First-principles data

SnS2 (P-3m1), 1T polytype, pulled in tension in the [10-10] direction, other stresses relaxed
functional: r²SCAN+rVV10
length of the most stretched Sn–S bond at 0% tensile strain: 2.572 Å
length of the most stretched Sn–S bond at 1% tensile strain: 2.586 Å
length of the most stretched Sn–S bond at 2.5% tensile strain: 2.609 Å
length of the most stretched Sn–S bond at 5% tensile strain: 2.650 Å
length of the most stretched Sn–S bond at 7.5% tensile strain: 2.696 Å
length of the most stretched Sn–S bond at 10% tensile strain: 2.748 Å